Computed values

| Formula | System | Theory | Remark | log10 of the net rate per site in s⁻¹ at 150 °C, ignoring competing reactions | log10 of the net rate per site in s⁻¹ at 250 °C, ignoring competing reactions | log10 of the net rate per site in s⁻¹ at 350 °C, ignoring competing reactions |
|---|---|---|---|---|---|---|
| amorphous SiO2 with 4.1 OH per nm² | reaction O-[C3H9Si]* + Hf(OtBu)4 → O-Hf(OtBu)3* + [C3H9Si]OtBu (Hf(OtBu)4 = tetrakis(tert-butoxo)hafnium) at a full inhibitor layer of (dimethylamino)trimethylsilane (bound by SiMe3(NMe2) + H* → SiC3H9* + C2H7N; 2.8 per nm²), less one molecule per cell,, 1.45 nm² cell, gas at 10 Pa | transition-state theory on ωB97M-V//r²SCAN+rVV10 | not checked against measurements; one patch of a glass that a learned potential made; the slab has a lower form; with estimated vibrations | -26.6 | -22.7 | -20.1 |